r2SCAN+rVV10 gives BaGaSiH in P3m1, trigonal a ρ_calc of 4.79 g/cc, a decomposition energy ΔEd (compound minus competing phases) of -16 meV atom⁻¹ and a cohesive energy of 3.65 eV/atom.
r²SCAN gives Tb2RuGe2 in C2/m a ρ_calc of 9.04 g/cc, a decomposition energy ΔEd (compound minus competing phases) of -2 meV atom⁻¹ and a total density of states (TDOS) at EF of 0.53 per eV per atom.
r²SCAN gives ThPd2Ge2 in I4/mmm, tetragonal a ρ_calc of 10.35 g/cc, a decomposition energy ΔEd (compound minus competing phases) of -49 meV atom⁻¹, a cohesive energy of 5.22 eV/atom and a total density of states (TDOS) at EF of 0.42 per eV per atom.
PBE predicts that LiNi2P2 in I4/mmm, tetragonal has a ρ_calc of 4.72 g/cc, a decomposition energy ΔEd (compound minus competing phases) of -12 meV atom⁻¹, a cohesive energy of 4.24 eV/atom and a total density of states (TDOS) at EF of 0.51 per eV per atom.